Computed values

- Ti3VC2Sb2 in P3m1: PBEsol elastic stiffness coefficient c33 264.3 GPa, elastic stiffness coefficient c44 107.8 GPa, ν (Hill average) 0.284, longitudinal sound velocity vl (polycrystalline) 6.225 km s⁻¹, polycrystalline shear wave velocity 3.418 km s⁻¹, elastic Debye temperature θD 468.8 K
- Ru3WTa4 in P4/mmm: PBEsol elastic stiffness coefficient c33 415.6 GPa, elastic stiffness coefficient c44 92.67 GPa, ν (Hill average) 0.381
- In3Ni2Sr in P6/mmm: PBEsol elastic stiffness coefficient c33 122.0 GPa, elastic stiffness coefficient c44 53.02 GPa, orientationally averaged unscreened plasma frequency 5.216 eV, intraband plasma energy for polarisation parallel to the basal plane 4.749 eV, intraband plasma energy for polarisation parallel to the c axis 6.041 eV, orientationally averaged ρλ figure of merit 11.04 10⁻¹⁶ Ω m²
- SnLiBa in P6_3/mmc: r2SCAN (remark: doubtful: it relaxed to a cell whose proportions differ from the given one's by over 8%) elastic stiffness coefficient c33 22.08 GPa, elastic stiffness coefficient c44 10.45 GPa, ν (Hill average) 0.351, longitudinal sound velocity vl (polycrystalline) 2.829 km s⁻¹, polycrystalline shear wave velocity 1.354 km s⁻¹, elastic Debye temperature θD 140.6 K
- ZnMgAu2 in P4/mmm: PBEsol elastic stiffness coefficient c33 116.4 GPa, elastic stiffness coefficient c44 60.08 GPa, ν (Hill average) 0.384
- CaNbNO2 in P4mm: r2SCAN elastic stiffness coefficient c33 89.10 GPa, elastic stiffness coefficient c44 40.30 GPa, ν (Hill average) 0.295, longitudinal sound velocity vl (polycrystalline) 6.225 km s⁻¹, polycrystalline shear wave velocity 3.359 km s⁻¹, elastic Debye temperature θD 466.4 K
- CuRhMg4 in I422: PBEsol elastic stiffness coefficient c33 123.5 GPa, elastic stiffness coefficient c44 37.43 GPa, ν (Hill average) 0.274, longitudinal sound velocity vl (polycrystalline) 5.281 km s⁻¹, polycrystalline shear wave velocity 2.947 km s⁻¹, elastic Debye temperature θD 373.9 K
- Al4CuIr2 in R-3m: HSE06 elastic stiffness coefficient c33 289.9 GPa, elastic stiffness coefficient c44 64.60 GPa, ν (Hill average) 0.299, longitudinal sound velocity vl (polycrystalline) 5.549 km s⁻¹, polycrystalline shear wave velocity 2.971 km s⁻¹, elastic Debye temperature θD 404.3 K
- B7N5P2 in I-4m2: PBEsol elastic stiffness coefficient c33 600.5 GPa, elastic stiffness coefficient c44 309.7 GPa, ν (Hill average) 0.145, empirically predicted hardness HV 40.54 GPa, longitudinal sound velocity vl (polycrystalline) 13.87 km s⁻¹, polycrystalline shear wave velocity 8.937 km s⁻¹
- SrSnN in P4/nmm: PBEsol elastic stiffness coefficient c33 200.2 GPa, elastic stiffness coefficient c44 40.06 GPa, orientationally averaged unscreened plasma frequency 5.096 eV, intraband plasma energy for polarisation parallel to the basal plane 6.096 eV, intraband plasma energy for polarisation parallel to the c axis 1.890 eV, orientationally averaged ρλ figure of merit 20.88 10⁻¹⁶ Ω m²
- BeK2Cs2As2 in R-3m: HISS elastic stiffness coefficient c33 34.13 GPa, elastic stiffness coefficient c44 1.40 GPa, ν (Hill average) 0.380
- MoV3Ta2 in R-3m: PBEsol elastic stiffness coefficient c33 344.5 GPa, elastic stiffness coefficient c44 85.50 GPa, orientationally averaged unscreened plasma frequency 3.467 eV, intraband plasma energy for polarisation parallel to the basal plane 3.243 eV, intraband plasma energy for polarisation parallel to the c axis 3.875 eV, orientationally averaged ρλ figure of merit 19.49 10⁻¹⁶ Ω m²
- Cu2Rh4Sc2B in I4/mmm: PBEsol elastic stiffness coefficient c33 263.4 GPa, elastic stiffness coefficient c44 63.31 GPa, ν (Hill average) 0.332, longitudinal sound velocity vl (polycrystalline) 5.710 km s⁻¹, polycrystalline shear wave velocity 2.864 km s⁻¹, elastic Debye temperature θD 403.0 K
- NiPdAu2In8 in I4/mmm: PBEsol elastic stiffness coefficient c33 118.3 GPa, elastic stiffness coefficient c44 29.10 GPa, ν (Hill average) 0.358, longitudinal sound velocity vl (polycrystalline) 3.561 km s⁻¹, polycrystalline shear wave velocity 1.676 km s⁻¹, elastic Debye temperature θD 201.4 K
- PbMg2SiAs4 in I-4: CAM-B3LYP elastic stiffness coefficient c33 82.53 GPa, elastic stiffness coefficient c44 43.35 GPa, ν (Hill average) 0.269, longitudinal sound velocity vl (polycrystalline) 4.659 km s⁻¹, polycrystalline shear wave velocity 2.620 km s⁻¹, elastic Debye temperature θD 292.9 K
- Cu2NbHfSi4 in P4mm: PBEsol elastic stiffness coefficient c33 239.0 GPa, elastic stiffness coefficient c44 131.6 GPa, ν (Hill average) 0.225, longitudinal sound velocity vl (polycrystalline) 6.429 km s⁻¹, polycrystalline shear wave velocity 3.831 km s⁻¹, elastic Debye temperature θD 520.6 K